Simulation summary

Br2Ca6FN3 [P-3m1, trigonal] by r2SCAN => formation energy per atom -1.84 eV/atom
Cu2O7Se2 [Pba2, orthorhombic] by r2SCAN+rVV10 => formation energy per atom -0.67 eV/atom
Ag2AuSr [R3m, rhombohedral] by r2SCAN => formation energy per atom -0.36 eV/atom
Br3ClTc [Cc, monoclinic] by r2SCAN+rVV10 => formation energy per atom -0.68 eV/atom
MgRh4Zn2In [P4/mmm] by r2SCAN => formation energy per atom -0.48 eV/atom
AgCl6Cs2Ho [Fm-3m, cubic] by r2SCAN+rVV10 => formation energy per atom -2.24 eV/atom
InZrTe2 [R3m] by r2SCAN+rVV10 => formation energy per atom -0.72 eV/atom
SrCoZn [Imma] by r2SCAN => formation energy per atom 0.16 eV/atom
Sr2PdAg2 [C2/m] by r2SCAN => formation energy per atom -0.38 eV/atom
Ge2InLiO6 [C2/c, monoclinic] by r2SCAN => formation energy per atom -1.93 eV/atom
Ta6Ru5Pt [Immm] by r2SCAN => formation energy per atom -0.38 eV/atom
Ac2CoO6Sc [C2/m, monoclinic] by r2SCAN+U => formation energy per atom -3.24 eV/atom
Ba6Ag2S [P21/c] by r2SCAN => formation energy per atom -0.61 eV/atom
Sc8CP3Se3 [R-3m] by r2SCAN => formation energy per atom -1.55 eV/atom
hydrogen bromide phase III [Cmc21, orthorhombic] by r2SCAN+rVV10 => formation energy per atom -0.26 eV/atom
Pd3RhSn4 [Pm, monoclinic] by r2SCAN => formation energy per atom -0.51 eV/atom
AlCCrV [P-6m2, hexagonal] by r2SCAN => formation energy per atom -0.36 eV/atom
C13H14Cl2N2O2RuS [P-1, triclinic] by r2SCAN+rVV10 => formation energy per atom -0.17 eV/atom
Cl6PbTc [C2/m, monoclinic] by r2SCAN+rVV10 => formation energy per atom -1.15 eV/atom
Ce6Mg23C [Fm-3m] by r2SCAN => formation energy per atom -0.10 eV/atom
Ba3PtIn3Sn2 [P-62m] by r2SCAN => formation energy per atom -0.66 eV/atom
Cu6La2Y [P6/mmm, hexagonal] by r2SCAN => formation energy per atom -0.20 eV/atom
B2Cr2Ru5Si [P4/mbm, tetragonal] by r2SCAN => formation energy per atom -0.35 eV/atom
ClCoSe [P3m1, trigonal] by r2SCAN+rVV10 => formation energy per atom -0.65 eV/atom